Simulation summary

Q: What does HSE06 hybrid DFT give for gold replacing magnesium in orthorhombic MgZn$_3$Si$_2$O$_8$ [Imm2, orthorhombic] (1 in 4)?
A: The substitutional energy is 7.97 eV.

Task: estimate the HISS result for oxygen replacing fluorine (site 1 of 4) in monoclinic Au$_3$F$_8$ [P2$_1$/c, monoclinic] (6.25% O).
Answer: average DOS within approximately ±0.4 eV of the Fermi level 0.128 states/eV per atom

Task: estimate the HSE06 hybrid DFT result for orthorhombic Ti$_2$MoGe$_2$Si$_4$(001) surface [C222, orthorhombic] (19.6 Å film).
Answer: electron work function 3.70 eV

Q: What does HSE12s give for trigonal Rb$_2$NaRhBr$_6$ [P$\bar{3}$m1, trigonal]?
A: The calculated minimum direct energy gap is 3.449 eV.

Q: What does DFT (PBEsol) give for nitrogen replacing oxygen (site 3 of 4) in monoclinic YScTi$_2$O$_7$ [C2, monoclinic] (7.14% N)?
A: The net μ$_{spin}$ per cell is 1 Bohr magnetons and the maximum local spin moment is 0.505 Bohr magnetons.

Q: What does DFT (PBEsol) give for indium replacing rhenium in a sheet of ZrReSe$_4$ (1 in 6)?
A: The electron work function is 5.32 eV.

Task: estimate the r²SCAN+rVV10 result for a neutral native cadmium interstitial in monoclinic CdHg$_2$S$_2$Se [C2, monoclinic] (24-atom cell).
Answer: calculated E$_{gap}$ (HOMO-LUMO) 0.141 eV

Q: What does SevenNet-l3i5 (machine-learned potential) give for Ba4PdAu [C2/c]?
A: The lowest ω$_{opt}$(Γ) (< 0 if imaginary) is 26.55 1/cm.

Task: estimate the HSE06 hybrid DFT result for sulfur replacing oxygen (site 2 of 3) in orthorhombic Na$_2$ZnSi$_2$O$_6$ [Fdd2, orthorhombic] (1 in 24).
Answer: calculated widest band gap in the vicinity of the Fermi level 5.018 eV and calculated E$_{gap}$ (HOMO-LUMO) 5.018 eV

Q: What does MS0 give for Pt substituting for Ir in SrIr2O6 [P-31m] (1 in 6)?
A: The average DOS within approximately ±0.4 eV of the Fermi level is 0.532 states/eV per atom, the spin polarisation near the Fermi level is -9.69 %, the net μ$_{spin}$ per cell is 3.304 Bohr magnetons and the maximum local spin moment is 0.715 Bohr magnetons.

Task: estimate the HSE06 hybrid DFT result for the (11-20) surface of CrRh3 [P-6m2] (8.0 Å film) (remark: doubtful: it includes the strain energy of another functional's geometry).
Answer: surface energy γ 2.64 J/m2

Q: What does HSE12s give for rock-salt SnSe [Fm$\bar{3}$m, cubic]?
A: The calculated E$_{gap}$ (HOMO-LUMO) is 0.021 eV.

Task: estimate the rev-vdW-DF2 result for monoclinic W$_2$S$_3$Te [P2/m, monoclinic].
Answer: lowest ω$_{opt}$(Γ) (< 0 if imaginary) 19.57 1/cm

Task: estimate the DFT (PBEsol) result for monoclinic LaCrOSe$_2$(010) surface [C2/m, monoclinic] (3.9 Å film).
Answer: total magnetic moment per atom 0.60 μ_B/atom

Q: What does DFT (PBEsol) give for orthorhombic Li$_2$SiO$_3$(110) surface [Cmc2$_1$, orthorhombic] (9.3 Å film)?
A: The valence band maximum below the vacuum level is 5.82 eV.

Task: estimate the vdW-DF3-opt1 result for sulfur replacing phosphorus (4-fold site) in tetragonal SrRh$_4$P$_3$ [P4/mmm, tetragonal] (1 in 12).
Answer: substitutional energy 0.19 eV